We ran PBEsol ΔSCF on r²SCAN+rVV10 geometries on an O atom (bonded to C and Si; one of 3 alike) of gaseous trimethoxy(propyl)silane (Si(nPr)(OMe)3) (isolated molecule) and found that its O 1s binding energy (referenced to the vacuum level, calibrated to one measured line) is 537.87 eV and its XPS chemical shift of O 1s vs. O bonded to 2 H in H<sub>2</sub>O(g) is -2.03 eV. When an O atom (in C3H8AlO2; bonded to H and Al) of the adsorbed product of the step O-AlMe(OiPr)* + H2O → O-Al(OH)(OiPr)* + CH4 (earlier: AlMe2(OiPr) monomer binds at O-H and loses Me as CH4) on a-InGaZnO<sub>4</sub> with OH coverage of 6.9 nm⁻² (coverage 0.86 per nm²) is calculated with HSE06 ΔSCF on r²SCAN+rVV10 geometries (remark: its lab check passed, but had no case like this; one small patch, and a learned potential made the glass; the surface is metastable, as it has a lower form; the product may have lower forms), the binding energy E<sub>b</sub> of the oxygen 1s level with respect to the vacuum level of the surface without adsorbates (calibrated to one measured line) is 536.60 eV and the O 1s binding energy shift relative to the substrate peak is 2.06 eV. We ran PBEsol ΔSCF on r²SCAN+rVV10 geometries on a surface O atom (bonded to 3 Ru, and to Ti of the adsorbate; 0.1 Å above the adsorbate-free surface's top heavy atom) beside intact adsorbed Ti(NMe2)4 on (0001) face of ruthenium with 25% of its hcp hollows filled by oxygen in a 2×2 superstructure (coverage 0.99 per nm²) (remark: its lab check passed, but had no case like this) and found that its binding energy of the O 1s photoemission line (zero at the Fermi level, calibrated using one measured line) is 531.16 eV. When an O atom (bonded to 2 Hf at 2.23 to 2.28 Å and 3 Mo at 2.27 to 2.47 Å; 1.6 Å into the monoclinic HfO2(010) from the electrode's outer plane) in a stack of (010)-oriented monoclinic HfO<sub>2</sub> between (110)-oriented molybdenum electrodes with an additional 5.6 oxygen atoms per square nanometre is calculated with LAK ΔSCF on r²SCAN geometries (remark: atoms' shifts narrowly missed their lab check; one small model of the interface; the oxide's binding energies are probably too high), the oxygen 1s photoelectron binding energy E<sub>b</sub> below the Fermi level, calibrated to one experimental reference line is 530.70 eV. We ran PBEsol ΔSCF on r²SCAN+rVV10 geometries on an O atom (in C8H10O2Ru; bonded to C; one of 2 alike) of the adsorbed product of the step Ru(dmbd)(CO)3 → Ru(dmbd)(CO)2* + CO* (dmbd = 2,3-dimethylbutadiene) on pristine rhodium (111) substrate (coverage 1.01 per nm²) (remark: its lab check passed, but had no case like this; the product may have lower forms) and found that its binding energy of the O 1s photoemission line (zero at the Fermi level, calibrated using one measured line) is 530.99 eV. We ran PBEsol ΔSCF on r²SCAN+rVV10 geometries on a surface O atom (bonded to 3 Hf; 1.7 Å below the surface's top heavy atom; one of 6 alike) of hydroxylated monoclinic HfO<sub>2</sub>(-111) slab carrying 2.3 terminal OH groups, 2.3 bridging OH groups and 2.3 H<sub>2</sub>O molecules per square nanometer of surface (remark: its lab check passed, but had no case like this) and found that its O 1s binding energy (referenced to the vacuum level, calibrated to one measured line) is 534.56 eV and its O 1s binding energy shift relative to the substrate peak is -0.32 eV. We ran PBEsol ΔSCF on r²SCAN+rVV10 geometries on an O atom (bonded to C, and to 2 Mo of the surface) of intact adsorbed HCOOH on pristine molybdenum (110) substrate (coverage 0.89 per nm²) and found that its binding energy of the O 1s photoemission line (zero at the Fermi level, calibrated using one measured line) is 531.54 eV. We ran r²SCAN ΔSCF on an O atom (bonded to 3 Al at 1.91 to 2.00 Å and 1 Ti at 2.04 Å; 2.0 Å into the amorphous Al2O3 from the electrode's outer plane) in a stack of TiN(001)/amorphous Al<sub>2</sub>O<sub>3</sub>/TiN(001) with an excess of 5.2 O atoms nm⁻² (remark: atoms' shifts narrowly missed their lab check; one small model of the interface; the stack has a lower, rebuilt form; the oxide's binding energies are probably too high) and found that its oxygen 1s photoelectron binding energy E<sub>b</sub> below the Fermi level, calibrated to one experimental reference line is 530.79 eV. When an O atom (in a molecule with no bond to the surface; bonded to H and O; donating an H bond to O; one of 2 alike) of intact adsorbed H2O2 on a-SiO<sub>2</sub> with OH coverage of 4.1 nm⁻² (coverage 0.69 per nm²) is calculated with HSE06 ΔSCF on r²SCAN+rVV10 geometries (remark: its lab check passed, but had no case like this; one small patch, and a learned potential made the glass; the surface is metastable, as it has a lower form; less sure, as electrons probably drifted into a level that the hole pulls down), the binding energy E<sub>b</sub> of the oxygen 1s level with respect to the vacuum level of the surface without adsorbates (calibrated to one measured line) is 540.11 eV and the O 1s binding energy shift relative to the substrate peak is 1.94 eV. When an O atom (in C4H8O; bonded to C, and to 3 Ti of the surface) of reacted butanal (turned into C4H9O2 (with OH from the slab, on Ti)) on TiN(111), with a full layer of O in the places of the next N, and H on one O in three (coverage 1.08 per nm²) is calculated with r²SCAN ΔSCF on r²SCAN+rVV10 geometries (remark: its lab check passed, but had no case like this; an idealized termination; other products may be lower), the binding energy of the O 1s photoemission line (zero at the Fermi level, calibrated using one measured line) is 531.70 eV. When the mean line of the regular O atoms inside the amorphous Al2O3 in a stack of a-Al<sub>2</sub>O<sub>3</sub>/ML-MoS<sub>2</sub> is calculated with HSE06 ΔSCF on HSE06+D3(BJ) geometries (remark: one small model of the interface), the core-level O 1s binding energy (from the valence band maximum of monolayer MoS2, calibrated to one measured line) is 529.27 eV. When the mean line of the regular O atoms inside the amorphous HfO2 in a stack of HfO2/SiO2 on Si(001) (model 2) is calculated with HSE06 ΔSCF (remark: one small model of the interface; includes this model's interface dipole), the O 1s BE (vs. Si VBM, calibrated to one measured peak) is 530.54 eV. When an O atom (bonded to P and 2 In of the surface) of reacted O3 (split into 3 × O (on In and P)) on clean InP(110) (coverage 0.68 per nm²) is calculated with PBEsol ΔSCF on r²SCAN+rVV10 geometries (remark: its lab check passed, but had no case like this; other products may be lower), the binding energy E<sub>b</sub> of the oxygen 1s level with respect to the vacuum level of the surface without adsorbates (calibrated to one measured line) is 535.75 eV. When a surface O atom (bonded to 2 Zr, and to B of the adsorbate; level with the adsorbate-free surface's top heavy atom) beside reacted B2H6 (rearranged) on bare monoclinic ZrO2(-111) (coverage 0.75 per nm²) is calculated with r²SCAN ΔSCF on r²SCAN+rVV10 geometries (remark: its lab check passed, but had no case like this; other products may be lower), the binding energy E<sub>b</sub> of the oxygen 1s level with respect to the vacuum level of the surface without adsorbates (calibrated to one measured line) is 535.89 eV, the O 1s binding energy shift relative to the substrate peak is 0.74 eV, the O 1s BE shift from the substrate line (initial-state part only) is 0.00 eV and the screening component of the substrate-referenced oxygen 1s binding-energy shift is 0.74 eV. We ran HSE06 ΔSCF on r²SCAN+rVV10 geometries on an O atom (in CH3O; bonded to C, and to Si of the surface) of reacted MeOH (split into CH3O (on Si) and H (on N)) on pristine (0001) facet of β-phase Si<sub>3</sub>N<sub>4</sub> (coverage 0.67 per nm²) (remark: its lab check passed, but had no case like this; the surface is metastable, as it has a lower form; other products may be lower) and found that its binding energy E<sub>b</sub> of the oxygen 1s level with respect to the vacuum level of the surface without adsorbates (calibrated to one measured line) is 537.25 eV. When a surface O atom (bonded to 2 Al, and to Al of the adsorbate; level with the adsorbate-free surface's top heavy atom) beside the adsorbed product of the step O-H* + AlCl3 → O-AlCl2* + HCl on surface-hydroxylated (0001) α-Al<sub>2</sub>O<sub>3</sub> (areal density of bridging OH = 15.3 nm⁻²) (coverage 0.73 per nm²) is calculated with r²SCAN ΔSCF on r²SCAN+rVV10 geometries (remark: its lab check passed, but had no case like this; the product may have lower forms), the binding energy E<sub>b</sub> of the oxygen 1s level with respect to the vacuum level of the surface without adsorbates (calibrated to one measured line) is 534.12 eV, the O 1s binding energy shift relative to the substrate peak is -0.12 eV, the O 1s BE shift from the substrate line (initial-state part only) is -0.53 eV and the screening component of the substrate-referenced oxygen 1s binding-energy shift is 0.41 eV. We ran r²SCAN ΔSCF on r²SCAN+rVV10 geometries on an O atom (bonded to O and 2 Mg of the surface) of adsorbed atomic O on clean MgO(100) (coverage 0.71 per nm²) (remark: less sure, as electrons probably drifted into a level that the hole pulls down) and found that its binding energy E<sub>b</sub> of the oxygen 1s level with respect to the vacuum level of the surface without adsorbates (calibrated to one measured line) is 535.54 eV, its O 1s binding energy shift relative to the substrate peak is 1.67 eV and its screening component of the substrate-referenced oxygen 1s binding-energy shift is -0.02 eV. We ran RPBE ΔSCF on r²SCAN+rVV10 geometries on an O atom (in C6H15O3Si; bonded to C and Si, and to Ru of the surface) of reacted Si(OEt)4 (split into C6H15O3Si (on Al and Ru) and C2H5O (on Al and Ru)) on clean RuAl(110) (coverage 1.00 per nm²) (remark: its lab check passed, but had no case like this; other products may be lower) and found that its binding energy of the O 1s photoemission line (zero at the Fermi level, calibrated using one measured line) is 532.16 eV. When an O atom (bonded to C and Ti; one of 4 alike) of gaseous tetrakis(tert-butoxo)titanium (Ti(OtBu)4) (isolated molecule) is calculated with RPBE ΔSCF on r²SCAN+rVV10 geometries, the O 1s binding energy (referenced to the vacuum level, calibrated to one measured line) is 536.01 eV and the XPS chemical shift of O 1s vs. O bonded to 2 H in H<sub>2</sub>O(g) is -3.89 eV. When the mean line of the regular O atoms inside the amorphous SiO2 in a stack of SiO2 on the polar faces of 4H-SiC (model 4) is calculated with HSE06 ΔSCF (remark: one small model of the interface), the E<sub>B</sub>(O 1s) relative to E<sub>VBM</sub>(4H-SiC), calibrated to one measured peak is 530.92 eV. We ran RPBE ΔSCF on r²SCAN+rVV10 geometries on an O atom (bonded to H and C, and to Si of the surface) of intact adsorbed iPrOH on clean (010) face of orthorhombic NiSi (Pnma, shortest axis b) (coverage 0.89 per nm²) (remark: its lab check passed, but had no case like this; the thin slab distorts; the surface is metastable, as it has a lower form) and found that its binding energy of the O 1s photoemission line (zero at the Fermi level, calibrated using one measured line) is 533.77 eV. When an O atom (in C5HF6O2, which has no bond to the surface; bonded to C; accepting an H bond from O; one of 2 alike) of reacted hexafluoroacetylacetone (enol) (split into C5HF6O2 (with no bond to the surface) and H (on N)) on amorphous Si2N2O with 1.7 NH2, 3.4 OH and 3.4 NH per nm² (coverage 0.85 per nm²) is calculated with HSE06 ΔSCF on r²SCAN+rVV10 geometries (remark: its lab check passed, but had no case like this; one small patch, and a learned potential made the glass; the surface is metastable, as it has a lower form; other products may be lower), the binding energy E<sub>b</sub> of the oxygen 1s level with respect to the vacuum level of the surface without adsorbates (calibrated to one measured line) is 535.88 eV and the O 1s binding energy shift relative to the substrate peak is -0.43 eV. We ran PBEsol ΔSCF on r²SCAN geometries on an O atom (bonded to 1 Hf at 1.93 Å, 1 Ti at 2.00 Å and 1 La at 2.18 Å; bonded to the added La; 1.9 Å into the monoclinic HfO2(010) from the electrode's outer plane) at La on Hf's site (2.8 Å into the monoclinic HfO2(010) from the electrode's outer plane) in a stack of (010)-oriented monoclinic HfO<sub>2</sub> between two (001)-oriented TiN electrodes (remark: atoms' shifts narrowly missed their lab check; one small model of the interface; the stack has a lower, rebuilt form; the oxide's binding energies are probably too high) and found that its oxygen 1s photoelectron binding energy E<sub>b</sub> below the Fermi level, calibrated to one experimental reference line is 530.38 eV. When an O atom (in O2; bonded to O, and to 2 Ir of the surface) of reacted O3 (split into O2 (on Ir) and O (on Ir)) on pristine iridium (111) substrate (coverage 0.98 per nm²) is calculated with r²SCAN ΔSCF on r²SCAN+rVV10 geometries (remark: other products may be lower), the binding energy of the O 1s photoemission line (zero at the Fermi level, calibrated using one measured line) is 531.25 eV.